Relaxed structures from a DFT study of Si on Ga's site at the Ga core of the 30° Shockley partial in GaP (F-43m)

They can include metastable forms and reference structures, such as a clean host or a free molecule. Learned potentials proposed many of the starting structures, and made any amorphous part.

The defect in the dipole's cell (Ga287P288Si, charge +2, net moment 1 μB), relaxed in r2SCAN:
576
Lattice="20.6184 -18.908 0.9328 19.5518 18.908 -0.8187 0 0 15.4207" pbc="T T T"
P 12.015 9.04 -0.344
Ga 27.619 9.829 -0.277
P 16.533 5.896 -0.176
Ga 25.43 6.681 -0.194
P 18.738 9.034 -0.158
P 25.409 9.033 -0.2
Ga 14.258 9.82 -0.228
Ga 20.965 9.815 -0.152
P 14.284 12.192 -0.206
P 21.067 2.742 -0.065
Ga 16.597 3.539 -0.11
Ga 23.276 3.535 -0.089
P 23.219 5.89 -0.144
Ga 18.763 6.675 -0.144
P 20.968 12.175 -0.12
Ga 16.529 12.967 -0.132
Ga 23.189 12.959 -0.146
P 16.589 15.332 -0.053
P 23.21 15.318 -0.075
Ga 21.181 0.385 0.048
Ga 18.833 16.133 -0.025
P 12.473 -0.444 0.141
Ga 14.629 0.395 0.053
Ga 25.828 -2.753 0.237
Ga 12.495 -2.809 0.277
P 28.166 -6.677 0.391
Ga 10.317 -6.059 0.45
P 30.41 -3.462 0.395
Ga 30.403 -5.862 0.486
P 10.347 -3.745 0.456
P 8.071 -6.74 0.569
Ga 5.863 -2.793 0.686
Ga 32.66 -2.724 0.827
P 5.904 -0.415 0.821
Ga 3.756 0.423 0.925
P 39.622 -0.405 1.049
Ga 37.422 0.406 1.103
P 4.059 2.771 1.154
Ga 6.33 3.539 1.219
P 32.794 -0.325 1.257
P 6.385 5.902 1.319
Ga 33.179 3.6 1.446
P 33.191 5.944 1.477
Ga 8.64 6.655 1.501
P 9.213 -0.604 1.615
P 10.986 2.694 1.625
P 30.945 2.835 1.63
Ga 28.751 6.733 1.612
P 28.745 9.074 1.63
Ga 10.894 9.847 1.559
Ga 13.213 3.527 1.733
P 13.161 5.889 1.658
P 26.554 5.91 1.725
Ga 15.399 6.676 1.737
P 15.384 9.04 1.713
Ga 24.297 9.815 1.737
P 17.724 2.746 1.842
P 24.398 2.749 1.842
Ga 26.593 3.556 1.784
P 19.882 5.889 1.793
Ga 22.103 6.674 1.785
P 22.078 9.031 1.773
Ga 17.62 9.819 1.766
P 17.635 12.183 1.798
P 24.294 12.17 1.764
Ga 19.867 12.969 1.817
P 28.959 -0.347 1.899
Ga 24.529 0.394 1.946
Ga 19.945 3.532 1.852
P 19.915 15.331 1.896
Ga 22.144 16.13 1.88
P 15.655 -0.401 2.034
P 22.326 -0.405 1.978
Ga 11.305 0.371 1.994
Ga 17.865 0.392 1.994
P 18.01 -16.138 2.115
Ga 20.241 -15.339 2.084
P 20.236 -3.545 2.109
Ga 15.78 -2.758 2.133
Ga 22.457 -2.762 2.114
P 20.299 -12.98 2.162
Ga 15.865 -12.184 2.22
Ga 22.533 -12.194 2.174
P 15.866 -9.83 2.243
P 22.555 -9.831 2.202
Ga 24.792 -9.05 2.247
Ga 18.09 -9.045 2.202
P 18.068 -6.687 2.187
P 24.788 -6.682 2.222
Ga 20.292 -5.904 2.173
P 13.575 -3.562 2.221
P 26.99 -3.516 2.207
Si 30.946 0.649 2.229
Ga 13.615 -5.92 2.262
Ga 27.025 -5.893 2.293
Ga 9.19 -2.891 2.307
Ga 29.23 -2.721 2.266
P 29.279 -9.87 2.393
Ga 11.419 -9.071 2.37
P 11.406 -6.724 2.397
P 31.534 -6.674 2.444
Ga 6.957 -5.962 2.511
Ga 33.785 -5.918 2.642
P 6.974 -3.611 2.561
Ga 7.212 0.388 2.629
P 33.837 -3.544 2.721
Ga 36.108 -2.781 2.815
P 2.723 -0.409 2.855
Ga 0.526 0.405 2.908
P 36.324 -0.417 3.012
Ga 34.155 0.393 3.133
P 7.499 2.707 3.134
P 34.261 2.769 3.331
Ga 32.099 6.731 3.425
Ga 9.779 3.44 3.478
P 9.774 5.831 3.459
P 29.863 6.015 3.533
P 12.015 9.039 3.513
Ga 29.859 3.702 3.567
Ga 12.012 6.657 3.561
Ga 14.256 9.823 3.628
Ga 27.631 9.833 3.577
P 14.35 2.74 3.703
P 27.711 2.77 3.705
Ga 16.586 3.529 3.749
P 16.526 5.889 3.68
P 23.227 5.893 3.711
Ga 18.758 6.673 3.712
Ga 25.438 6.689 3.66
P 18.738 9.034 3.696
P 25.415 9.043 3.654
Ga 20.966 9.82 3.703
P 14.277 12.196 3.651
P 20.978 12.182 3.734
Ga 16.521 12.968 3.727
Ga 23.203 12.97 3.708
P 21.074 2.745 3.789
Ga 23.282 3.536 3.766
P 16.573 15.332 3.813
P 23.254 15.334 3.777
Ga 18.815 16.129 3.836
P 19.011 -0.401 3.914
P 25.622 -0.405 3.903
Ga 14.476 0.39 3.932
Ga 21.216 0.389 3.899
Ga 27.801 0.401 3.85
P 21.331 -16.137 4.006
Ga 23.574 -15.341 4.02
Ga 19.118 -2.758 4.028
P 12.232 -0.419 4.038
Ga 16.924 -15.333 4.062
P 16.966 -12.976 4.131
P 23.642 -12.98 4.104
Ga 19.193 -12.188 4.098
P 19.203 -9.829 4.126
Ga 21.432 -9.046 4.126
P 21.416 -6.686 4.109
Ga 16.957 -5.904 4.116
Ga 23.647 -5.909 4.135
P 16.905 -3.548 4.057
P 23.593 -3.548 4.063
Ga 12.441 -2.772 4.136
Ga 25.818 -2.758 4.101
Ga 25.885 -12.203 4.169
P 25.917 -9.834 4.188
Ga 14.763 -9.047 4.182
P 14.741 -6.695 4.174
P 28.173 -6.671 4.245
P 12.548 -9.841 4.264
Ga 28.16 -9.054 4.294
Ga 10.261 -5.9 4.313
Ga 30.414 -5.855 4.337
P 10.222 -3.511 4.326
P 30.451 -3.456 4.251
P 8.063 -6.722 4.425
Ga 5.934 -2.792 4.535
P 6.18 -0.424 4.631
Ga 32.737 -2.752 4.661
Ga 3.934 0.396 4.747
Ga 31.022 0.63 4.742
P 39.573 -0.408 4.924
P 33.056 -0.418 5.048
Ga 37.38 0.405 4.989
P 4.088 2.758 4.998
Ga 6.347 3.528 5.059
P 6.394 5.895 5.162
Ga 33.197 3.634 5.273
P 33.213 5.971 5.331
Ga 8.644 6.655 5.348
P 31.001 2.873 5.416
Ga 10.894 9.85 5.414
P 10.943 2.67 5.505
P 13.149 5.873 5.518
Ga 28.753 6.735 5.49
P 28.746 9.075 5.493
Ga 13.193 3.503 5.598
Ga 26.591 3.558 5.624
P 19.883 5.89 5.646
P 26.554 5.912 5.582
Ga 15.391 6.666 5.592
Ga 22.104 6.673 5.637
P 15.381 9.033 5.566
P 22.076 9.03 5.627
Ga 17.618 9.815 5.62
Ga 24.295 9.811 5.592
P 24.288 12.165 5.625
P 29.081 -0.345 5.726
P 17.728 2.747 5.693
P 24.397 2.748 5.701
Ga 19.947 3.533 5.704
P 17.637 12.179 5.65
Ga 19.869 12.968 5.669
P 19.921 15.33 5.742
Ga 22.15 16.135 5.721
P 15.674 -0.405 5.831
P 22.322 -0.404 5.85
Ga 17.878 0.392 5.814
Ga 24.524 0.393 5.826
Ga 20.232 -15.337 5.944
P 18.002 -16.138 5.975
P 20.295 -12.978 6.018
Ga 22.528 -12.189 6.03
P 18.07 -6.681 6.047
Ga 20.294 -5.901 6.031
P 13.578 -3.566 6.043
P 20.237 -3.543 5.97
Ga 15.782 -2.762 5.972
Ga 22.458 -2.761 5.973
Ga 11.176 0.362 6.044
Ga 15.879 -12.167 6.074
P 15.874 -9.817 6.103
P 22.553 -9.828 6.057
Ga 18.096 -9.037 6.06
Ga 24.791 -9.049 6.104
P 24.788 -6.682 6.077
Ga 13.619 -5.923 6.101
Ga 27.026 -5.894 6.146
P 27 -3.522 6.056
Ga 29.234 -2.695 6.092
P 29.281 -9.869 6.245
Ga 11.42 -9.073 6.192
P 11.409 -6.729 6.189
P 31.532 -6.672 6.302
Ga 6.95 -5.973 6.377
Ga 9.157 -2.889 6.375
Ga 33.783 -5.923 6.51
P 6.949 -3.627 6.455
P 33.833 -3.554 6.603
P 2.757 -0.402 6.648
Ga 36.094 -2.771 6.685
Ga 0.555 0.405 6.72
Ga 7.079 0.406 6.684
P 36.267 -0.403 6.911
Ga 34.077 0.444 7.01
P 7.46 2.734 7.011
P 9.154 -0.597 7.061
P 34.243 2.799 7.183
Ga 9.755 3.46 7.347
P 9.765 5.843 7.317
Ga 32.096 6.743 7.275
Ga 29.886 3.597 7.375
P 29.884 5.949 7.385
Ga 12.008 6.66 7.417
P 12.014 9.04 7.366
Ga 27.62 9.828 7.433
P 27.712 2.78 7.55
P 16.532 5.897 7.535
Ga 25.432 6.681 7.516
P 25.409 9.033 7.51
Ga 14.259 9.817 7.484
P 14.285 12.186 7.507
Ga 27.902 0.438 7.635
P 14.373 2.74 7.555
P 21.067 2.743 7.645
Ga 16.596 3.54 7.6
Ga 23.277 3.535 7.621
P 23.22 5.89 7.566
Ga 18.762 6.676 7.567
P 18.737 9.035 7.552
Ga 20.964 9.816 7.559
P 20.966 12.176 7.591
Ga 16.528 12.966 7.58
Ga 23.188 12.96 7.565
P 23.209 15.319 7.636
P 25.696 -0.396 7.745
P 16.59 15.331 7.662
Ga 18.834 16.132 7.689
P 18.972 -0.399 7.774
Ga 14.628 0.396 7.764
Ga 21.185 0.386 7.757
P 21.341 -16.138 7.853
Ga 16.918 -15.332 7.922
Ga 23.583 -15.344 7.864
P 16.888 -3.541 7.914
P 23.604 -3.542 7.916
Ga 19.105 -2.756 7.883
Ga 25.832 -2.754 7.946
P 12.473 -0.444 7.851
P 16.968 -12.974 7.988
P 23.645 -12.983 7.951
Ga 19.194 -12.187 7.955
Ga 25.89 -12.214 8.018
P 19.207 -9.828 7.982
P 25.917 -9.842 8.041
Ga 14.754 -9.041 8.038
Ga 21.435 -9.045 7.983
P 14.727 -6.686 8.032
P 21.421 -6.684 7.964
Ga 16.947 -5.9 7.972
Ga 23.652 -5.905 7.989
Ga 12.495 -2.809 7.987
P 12.53 -9.816 8.121
Ga 28.159 -9.06 8.148
P 28.168 -6.677 8.1
P 30.425 -3.457 8.102
Ga 10.317 -6.058 8.16
Ga 30.406 -5.854 8.193
P 10.347 -3.745 8.166
P 8.071 -6.741 8.279
Ga 5.862 -2.793 8.398
Ga 32.694 -2.74 8.522
P 5.902 -0.416 8.533
Ga 3.753 0.422 8.638
P 39.633 -0.407 8.766
Ga 37.436 0.403 8.821
P 32.91 -0.379 8.906
P 4.057 2.77 8.865
Ga 6.329 3.538 8.929
P 6.384 5.901 9.03
Ga 33.194 3.633 9.141
P 33.209 5.97 9.183
Ga 8.639 6.654 9.211
P 9.212 -0.604 9.325
P 10.985 2.694 9.335
P 30.974 2.914 9.33
Ga 28.756 6.732 9.319
P 28.747 9.073 9.34
Ga 10.893 9.846 9.269
Ga 13.213 3.527 9.443
P 13.161 5.89 9.369
P 26.558 5.909 9.434
Ga 15.398 6.676 9.449
P 15.383 9.04 9.427
Ga 24.297 9.815 9.446
Ga 26.597 3.554 9.485
P 19.882 5.889 9.502
Ga 22.103 6.674 9.494
P 22.078 9.031 9.482
Ga 17.62 9.819 9.478
P 17.634 12.183 9.511
P 24.294 12.17 9.474
Ga 19.866 12.969 9.529
P 28.922 -0.396 9.648
P 17.723 2.747 9.551
P 24.401 2.748 9.551
Ga 19.944 3.532 9.561
P 19.914 15.331 9.61
Ga 22.143 16.13 9.593
P 15.655 -0.4 9.744
P 22.331 -0.404 9.686
Ga 11.305 0.371 9.704
Ga 17.866 0.392 9.703
Ga 24.537 0.392 9.651
Ga 30.977 0.638 9.725
P 18.013 -16.139 9.825
Ga 20.241 -15.34 9.796
P 20.238 -3.542 9.819
Ga 15.781 -2.758 9.843
Ga 22.459 -2.761 9.822
P 20.299 -12.981 9.873
Ga 15.877 -12.168 9.928
Ga 22.533 -12.197 9.884
P 22.552 -9.834 9.913
Ga 18.096 -9.038 9.912
P 18.071 -6.682 9.897
P 24.781 -6.69 9.932
Ga 20.295 -5.901 9.882
P 13.575 -3.561 9.932
P 26.98 -3.538 9.915
P 15.873 -9.818 9.953
Ga 24.788 -9.056 9.957
Ga 13.615 -5.918 9.972
Ga 27.016 -5.907 10.002
Ga 9.19 -2.892 10.017
Ga 29.215 -2.741 9.967
P 29.278 -9.871 10.103
Ga 11.42 -9.069 10.08
P 11.406 -6.723 10.108
P 31.532 -6.676 10.154
Ga 6.958 -5.964 10.222
P 6.975 -3.613 10.271
Ga 7.211 0.388 10.34
Ga 33.784 -5.927 10.357
P 33.837 -3.558 10.436
Ga 36.104 -2.784 10.53
P 2.722 -0.409 10.571
Ga 0.525 0.404 10.627
P 36.325 -0.419 10.732
Ga 34.155 0.4 10.807
P 7.498 2.707 10.844
P 34.26 2.773 11.028
Ga 32.101 6.734 11.13
Ga 9.779 3.44 11.188
P 9.774 5.831 11.17
P 29.863 6.02 11.249
P 12.014 9.039 11.223
Ga 29.854 3.706 11.252
Ga 12.012 6.657 11.272
Ga 14.255 9.824 11.343
Ga 27.633 9.83 11.289
P 14.35 2.74 11.413
P 27.71 2.772 11.411
P 16.526 5.889 11.391
P 23.228 5.893 11.42
Ga 18.758 6.672 11.422
Ga 25.439 6.69 11.367
P 18.739 9.033 11.407
P 25.416 9.042 11.363
Ga 20.967 9.819 11.413
P 14.275 12.198 11.369
P 20.979 12.181 11.444
Ga 16.52 12.968 11.441
Ga 23.204 12.969 11.419
P 21.074 2.744 11.498
Ga 16.586 3.528 11.459
Ga 23.281 3.536 11.473
P 16.569 15.333 11.529
P 23.255 15.334 11.488
Ga 18.812 16.129 11.55
P 19.011 -0.401 11.623
P 25.61 -0.409 11.619
Ga 14.476 0.39 11.642
Ga 21.217 0.389 11.606
Ga 27.782 0.407 11.551
P 21.33 -16.138 11.72
Ga 23.573 -15.342 11.732
Ga 19.118 -2.758 11.738
P 12.232 -0.419 11.749
Ga 16.924 -15.334 11.771
P 16.968 -12.976 11.84
P 23.64 -12.982 11.816
Ga 19.193 -12.188 11.808
P 19.203 -9.829 11.837
Ga 21.432 -9.048 11.837
P 21.414 -6.687 11.819
Ga 16.958 -5.904 11.826
Ga 23.644 -5.911 11.844
P 23.59 -3.55 11.773
P 16.905 -3.547 11.767
Ga 12.441 -2.772 11.847
Ga 25.816 -2.763 11.806
Ga 25.884 -12.206 11.88
P 25.914 -9.838 11.899
Ga 14.764 -9.045 11.892
P 14.741 -6.694 11.884
P 12.548 -9.838 11.975
Ga 28.158 -9.059 12.005
P 28.168 -6.678 11.955
Ga 10.261 -5.901 12.024
Ga 30.408 -5.865 12.048
P 10.223 -3.512 12.036
P 30.433 -3.469 11.959
P 8.064 -6.725 12.136
Ga 5.936 -2.792 12.246
P 6.182 -0.425 12.342
Ga 32.712 -2.766 12.36
Ga 3.936 0.395 12.459
P 39.56 -0.408 12.643
Ga 30.962 0.633 12.629
P 33.009 -0.414 12.716
Ga 37.362 0.404 12.709
P 4.089 2.758 12.71
Ga 6.348 3.528 12.77
P 6.394 5.895 12.873
Ga 33.199 3.631 12.973
P 33.209 5.967 13.038
P 30.987 2.894 13.126
Ga 8.644 6.655 13.059
Ga 10.894 9.849 13.125
P 10.943 2.67 13.215
P 13.15 5.873 13.228
Ga 28.754 6.729 13.206
P 28.746 9.071 13.208
Ga 13.193 3.503 13.308
Ga 26.584 3.563 13.327
P 26.552 5.914 13.292
Ga 15.391 6.665 13.303
Ga 22.104 6.672 13.346
P 15.381 9.032 13.278
P 22.077 9.029 13.337
Ga 17.619 9.814 13.331
Ga 24.295 9.81 13.302
P 24.289 12.164 13.335
P 17.728 2.746 13.403
P 24.393 2.748 13.41
Ga 19.948 3.532 13.414
P 19.884 5.889 13.356
P 17.638 12.178 13.36
Ga 19.87 12.967 13.379
Ga 22.151 16.134 13.431
P 15.675 -0.406 13.541
P 29.02 -0.368 13.456
Ga 17.878 0.391 13.524
Ga 24.513 0.392 13.537
P 19.923 15.33 13.452
P 22.314 -0.406 13.561
P 17.996 -16.139 13.688
Ga 20.229 -15.339 13.657
P 20.292 -12.98 13.73
Ga 22.526 -12.191 13.742
Ga 20.293 -5.903 13.742
P 20.235 -3.544 13.681
Ga 15.782 -2.763 13.683
Ga 22.456 -2.763 13.683
Ga 15.878 -12.17 13.782
P 15.872 -9.819 13.813
P 22.55 -9.83 13.768
Ga 24.788 -9.052 13.814
Ga 18.095 -9.039 13.77
P 18.069 -6.683 13.758
P 24.784 -6.686 13.788
Ga 13.619 -5.924 13.812
P 13.578 -3.567 13.754
P 26.987 -3.53 13.766
Ga 29.221 -2.719 13.805
Ga 11.177 0.362 13.754
Ga 11.42 -9.076 13.904
P 11.409 -6.731 13.9
Ga 27.021 -5.901 13.856
P 29.28 -9.87 13.957
P 31.529 -6.673 14.014
Ga 6.951 -5.974 14.087
Ga 9.158 -2.889 14.085
Ga 33.775 -5.91 14.224
P 6.95 -3.627 14.165
P 33.812 -3.529 14.32
Ga 36.081 -2.769 14.397
P 2.757 -0.402 14.358
Ga 0.555 0.405 14.43
Ga 7.081 0.406 14.394
P 36.212 -0.398 14.629
Ga 34.006 0.453 14.726
P 7.461 2.735 14.721
P 9.156 -0.598 14.771
P 34.226 2.798 14.895
P 9.766 5.844 15.027
Ga 32.093 6.733 14.987
Ga 9.757 3.46 15.057
Ga 29.869 3.583 15.095
P 29.882 5.936 15.107
Ga 12.009 6.66 15.127
Ga 27.868 0.448 15.349
P 14.374 2.74 15.266
P 27.693 2.786 15.258
P 18.97 -0.4 15.485
P 25.679 -0.396 15.461
P 21.341 -16.139 15.564
Ga 16.912 -15.335 15.633
Ga 23.583 -15.344 15.575
P 16.887 -3.544 15.625
P 23.601 -3.543 15.628
Ga 19.104 -2.757 15.594
P 16.96 -12.978 15.698
P 23.645 -12.983 15.662
Ga 19.189 -12.19 15.667
Ga 25.89 -12.213 15.729
P 19.204 -9.831 15.693
Ga 14.751 -9.046 15.749
Ga 21.433 -9.047 15.694
P 14.725 -6.69 15.743
P 21.419 -6.686 15.675
Ga 16.945 -5.902 15.683
Ga 23.65 -5.906 15.7
P 12.528 -9.825 15.832
P 25.916 -9.842 15.752
Ga 28.158 -9.061 15.86
